crystal, case, functional, remark, result
hydrogenated amorphous silicon carbide (SiC:H) with 42% H (modelled as Si40C44H60), "reaction Si-H + CH3OH → Si-OCH3 + H2 of one molecule with one Si-H bond, at one 1.48 Å bond picked as typical, with the attacked Si bonded to 1 H, 1 C and 2 Si, and the leaving H to 1 Si", r²SCAN+rVV10, the glass is a bond-switching model, "calculated HOMO–LUMO gap at Γ of the initial molecule-free cell 3.16 eV; calculated HOMO–LUMO gap of the reactant-complex cell at Γ 3.19 eV; calculated Eg(Γ) at the transition state 2.81 eV; calculated Eg (supercell, Γ, product state) 3.00 eV"
a-Nb2O5, "reaction Nb-O + CH3OH → Nb-OCH3 + H-O of one molecule with one Nb-O bond, representative scissile bond of 2.15 Å, attacked Nb center 6-fold coordinated by O, departing O 3-fold by Nb, angled 118° and 131° from that bond", PBE0-D3(BJ) on r²SCAN+rVV10 geometries, a learned potential made the glass; the attacked bond doesn't fully break, "calculated Eg(Γ) at the transition state 4.54 eV; calculated Eg (supercell, Γ, product state) 4.77 eV"
a-CaMgSi2O6, "reaction Ca-O + HF → Ca-F + H-O of one molecule with one Ca-O bond, at one 2.29 Å bond picked for a low transition state, with the attacked Ca bonded to 7 O, and the leaving O to 1 Si, 1 Mg and 1 Ca at angles of 93° and 143° to the bond", PBE0-D3(BJ) on r²SCAN+rVV10 geometries, a learned potential made the glass, calculated HOMO–LUMO gap at Γ of the initial molecule-free cell 6.69 eV
amorphous InGaZnO4, "reaction Zn-O + H2S → Zn-SH + H-O of one molecule with one Zn-O bond, at one 1.97 Å bond picked for a low transition state and for a low product, with the attacked Zn bonded to 4 O, and the leaving O to 2 Zn and 2 In at angles of 84°, 113° and 166° to the bond", PBE0-D3(BJ) on r²SCAN+rVV10 geometries, a learned potential made the glass, calculated HOMO–LUMO gap at Γ of the initial molecule-free cell 3.34 eV; calculated HOMO–LUMO gap of the reactant-complex cell at Γ 3.15 eV
a-SnO2, "reaction Sn-O + NH3 → Sn-NH2 + H-O of one molecule with one Sn-O bond, representative scissile bond of 2.07 Å, attacked Sn center 5-fold coordinated by O, departing O 3-fold by Sn, angled 113° and 128° from that bond", PBE0-D3(BJ) on r²SCAN+rVV10 geometries, a learned potential made the glass, calculated HOMO–LUMO gap at Γ of the initial molecule-free cell 2.87 eV; calculated HOMO–LUMO gap of the reactant-complex cell at Γ 2.98 eV
a-LaAlO3, "reaction Al-O + H2S → Al-SH + H-O of one molecule with one Al-O bond, at one 1.8 Å bond picked for a low transition state and for a low product, with the attacked Al bonded to 4 O, and the leaving O to 1 Al and 2 La at angles of 105° and 107° to the bond", PBE0-D3(BJ) on r²SCAN+rVV10 geometries, a learned potential made the glass, calculated HOMO–LUMO gap at Γ of the initial molecule-free cell 6.00 eV
borophosphosilicate glass (BPSG) with 3 B and 2 P atoms per 14 Si atoms (Si28B6P4O75 cell), "reaction Si-O + HCl → Si-Cl + H-O of one molecule with one Si-O bond, attack on the Si of an SiO4 unit at one 1.61 Å bond chosen for a low saddle point, leaving O shared by 2 Si with a bridging angle of 140°", PBE0-D3(BJ) on r²SCAN+rVV10 geometries, the glass is a bond-switching model; the highest of 2 saddles; the attacked bond doesn't fully break, calculated Eg(Γ) at the transition state 6.72 eV
a-La2Si2O7, "reaction Si-O + NH3 → Si-NH2 + H-O of one molecule with one Si-O bond, at one 1.62 Å bond chosen for a low-energy saddle point, where the Si under attack has 4 O neighbours and the leaving O has 1 Si and 2 La, its other bonds lying at 85° and 125° to this one", r²SCAN+rVV10, a learned potential made the glass, "calculated HOMO–LUMO gap at Γ of the initial molecule-free cell 4.59 eV; calculated HOMO–LUMO gap of the reactant-complex cell at Γ 4.72 eV; calculated Eg (supercell, Γ, product state) 4.56 eV"